Simulation summary

* bare (111)-oriented copper surface, ordered monolayer of the thiol C12H10S (R-SH → RS* + ½ H2, R = biphenyl-4-yl), 4.55 molecules/nm², 2 per cell: rev-vdW-DF2 (remark: without the metal adatoms that real thiolates bind) average number of bonds to the surface 3 per molecule, mean bond length between adsorbate S and surface Cu 2.34 Å
* LaNi2Si2 (space group I4/mmm), r2SCAN structure: LAK + Boltzmann transport with a constant mean free path (remark: the same calculation in r2SCAN missed its lab check) initial slope dρ_H/dB of the ordinary Hall resistivity for B ∥ a at 295 K (negative if electron-like) 1.73 ×10⁻¹⁰ m³/C, low-field ordinary R_H (295 K, H ∥ c) -1.20 ×10⁻¹⁰ m³/C, orientation-averaged normal Hall coefficient at 295 K (low field, negative for n-type conduction) 0.753 ×10⁻¹⁰ m³/C